{"formula": "C10H18P2Sn", "sg": "C2/c", "xc": "r²SCAN", "r2SCAN gap without the coupling [eV]": 2.63}
{"formula": "K2PdAt4", "sg": "P4/mmm", "xc": "r²SCAN", "r2SCAN gap without the coupling [eV]": 0.42}
{"formula": "Ba2AgGaSe5", "sg": "Cmc2_1", "xc": "r²SCAN", "r2SCAN gap without the coupling [eV]": 0.38}
{"formula": "CsGaS2-mC16", "xc": "r²SCAN", "r2SCAN gap without the coupling [eV]": 3.78}